hexagonal silicon carbide (space group P63/mmc, No. 194) by PET-MAD-S 1.6 (machine-learned potential) → ΔE relative to P63mc 886.6 meV atom⁻¹
zinc-blende ZnS (space group F-43m) by PET-OMat-S (machine-learned potential) → ΔE relative to P63mc -0.30 meV atom⁻¹
tetragonal molybdenum mononitride (space group I4/mmm, No. 139) by PBE+D2 (remark: doubtful: it includes the strain energy of another functional's geometry) → ΔE relative to P63mc 277.0 meV atom⁻¹